Computed values

An O substitutional on F in LiAsF<sub>6</sub> (#148) was studied in r2SCAN with HSE06 band edges, where its transition level above valence band (+1/0) equals 1.93 eV, its transition level below conduction band (+1/0) equals 6.44 eV, its transition level above valence band (0/-1) equals 4.96 eV and its transition level below conduction band (0/-1) equals 3.41 eV.

Within r2SCAN with HSE06 band edges, a P self-interstitial in ordered Ga<sub>0.5</sub>Al<sub>0.5</sub>P (#122) (remark: further charges may be stable) is found to have a transition level above valence band (+3/+2) of 0.15 eV, a transition level below conduction band (+3/+2) of 2.13 eV, a transition level above valence band (+2/+1) of 0.20 eV, a transition level below conduction band (+2/+1) of 2.08 eV, a transition level above valence band (+1/0) of 0.83 eV and a transition level below conduction band (+1/0) of 1.46 eV.

Within DD-RSH-CAM, a N vacancy defect in ordered Ga<sub>0.5</sub>Al<sub>0.5</sub>N (#156) (Wyckoff position 1b at (1/3, 2/3, 0.87)) is found to have a transition level above valence band (+3/+2) of 0.93 eV, a transition level below conduction band (+3/+2) of 3.94 eV, a transition level above valence band (+2/+1) of 0.94 eV, a transition level below conduction band (+2/+1) of 3.94 eV, a transition level above valence band (+1/0) of 4.17 eV and a transition level below conduction band (+1/0) of 0.71 eV.

O on F's site in CsSbF6 (R-3) was studied in r2SCAN with HSE06 band edges, where its transition level above valence band (+1/0) equals 1.83 eV, its transition level below conduction band (+1/0) equals 6.02 eV, its transition level above valence band (0/-1) equals 5.13 eV and its transition level below conduction band (0/-1) equals 2.72 eV.

Within DD-RSH-CAM, a N substitutional on Te in Cu<sub>2</sub>CdSiTe<sub>2</sub>Se<sub>2</sub> (#42) is found to have a transition level above valence band (0/-1) of 0.04 eV and a transition level below conduction band (0/-1) of 1.41 eV.

H at an interstitial site in Hg<sub>2</sub>P<sub>2</sub>Se<sub>6</sub> (#15) was studied in HSE06, where its transition level above valence band (+1/-1) equals 1.40 eV and its transition level below conduction band (+1/-1) equals 0.50 eV.

Within r2SCAN with HSE06 band edges, Mg vacancy in MgCN2 (R-3m) (remark: further charges may be stable) is found to have a transition level above valence band (-1/-2) of 1.69 eV and a transition level below conduction band (-1/-2) of 3.40 eV.

Within HSE06, Sr on Zr's site next to a vacancy of O in monoclinic ZrO2 (P21/c) (remark: at or just beyond a band edge in HSE06) is found to have a transition level above valence band (-2/-3) of 5.25 eV and a transition level below conduction band (-2/-3) of -0.05 eV.

A Si vacancy defect in CaMg<sub>3</sub>SiN<sub>4</sub> (#88) was studied in r2SCAN with HSE06 band edges (remark: further charges may be stable), where its transition level above valence band (+4/+3) equals 0.64 eV, its transition level below conduction band (+4/+3) equals 3.07 eV, its transition level above valence band (+3/+2) equals 0.84 eV, its transition level below conduction band (+3/+2) equals 2.87 eV, its transition level above valence band (+2/+1) equals 1.40 eV and its transition level below conduction band (+2/+1) equals 2.30 eV.

Within r2SCAN+rVV10 with HSE06 band edges, an Al self-interstitial in Sr<sub>3</sub>Al<sub>2</sub>As<sub>4</sub> (#15) is found to have a transition level above valence band (+3/+2) of 0.79 eV, a transition level below conduction band (+3/+2) of 0.99 eV, a transition level above valence band (+2/+1) of 0.92 eV, a transition level below conduction band (+2/+1) of 0.86 eV, a transition level above valence band (+1/0) of 1.21 eV and a transition level below conduction band (+1/0) of 0.57 eV.

Li on Be's site in Cu2BeSiTe4 (I-42m) was studied in HSE06, where its transition level above valence band (0/-1) equals 0.04 eV and its transition level below conduction band (0/-1) equals 0.78 eV.

An O vacancy defect in sillenite-type Bi<sub>12</sub>GeO<sub>20</sub> (8c (0.1, 0.1, 0.1)) was studied in DD-RSH-CAM (remark: further charges may be stable), where its transition level above valence band (+2/0) equals 3.17 eV and its transition level below conduction band (+2/0) equals 1.10 eV.